First-principles data

| compound | space group | method | result |
|---|---|---|---|
| SnGeO4 | Cmmm | PBE | formation energy from the elements -1.6 eV/atom |
| tetragonal PbFe2F8 | I422 | PBE+U | formation energy from the elements -2.5 eV/atom |
| monoclinic Sn4S2SeTe | Pm | PBE0@PBE | theoretical band gap 1.4 eV |
| trigonal Zr2Si4CGe5 | P3m1 | PET-OMat-S (machine-learned potential) | formation energy from the elements 0.3 eV/atom |